| formula | space group | system | functional | result |
|---|---|---|---|---|
| silicon | - | point defect O_Si | DD-RSH-CAM | nearest-neighbour O–Si distance, charge state 0 1.68 angstrom; displacement of O from the lattice site in charge state 0 0.85 angstrom; nearest-neighbour O–Si distance, charge state -1 1.67 angstrom; displacement of O from the lattice site in charge state -1 1.19 angstrom |
| ordered Ge0.25Si0.75 | P-4m2, tetragonal | point defect O_Ge, ordered alloy | r2SCAN | nearest-neighbour O–Si distance, charge state 0 1.68 angstrom; displacement of O from the lattice site in charge state 0 1.17 angstrom; nearest-neighbour O–Si distance, charge state -1 1.68 angstrom; displacement of O from the lattice site in charge state -1 1.23 angstrom |
| beta-silicon nitride | - | point defect O_N, substitutional on Wyckoff letter c (multiplicity 2), silicon coordination number 3, mean neighbour distance 1.73 Å | r2SCAN | nearest-neighbour O–Si distance, charge state -1 1.64 angstrom; displacement of O from the lattice site in charge state -1 0.21 angstrom |